Computed values

| Formula | Functional | Remark | Result |
|---|---|---|---|
| CaAl4O7(11-1) with a V2AlC(0001) overlayer | r2SCAN+rVV10 | this method failed a lab check: work of separation | work of separation 2.06 J/m² |
| Cmc21 Ca3Ti2O7(100) on P63/mmc CuAlO2(10-10) | r2SCAN+rVV10 | - | work of separation 0.56 J/m²; shortest distance across 2.03 Å; interface dipole -0.61 eV |
| WS2 monolayer with a BaF2(111) overlayer | r2SCAN+rVV10 | an idealized interface; this method failed its lab check | inverse interface capacitance with frozen ions 9.0 m²/F; added equivalent oxide thickness with frozen ions 3.1 Å |
| Si(001)/Ru2Si interface, with Ca segregated at the interface | r2SCAN with HSE06 band edges | this method failed its lab check | electron barrier 0.29 eV; hole barrier 0.83 eV |